DFT results

When orthorhombic Sc2GaIn3P6 (space group No. 21) is calculated with r²SCAN, the atomic volume is 24.9 A^3/atom.
When tetragonal HgAg2Br4 (space group No. 121) is calculated with r²SCAN, the calculated maximum gap around the Fermi energy is 1.465 eV and the calculated gap between the highest occupied and lowest unoccupied levels is 1.465 eV.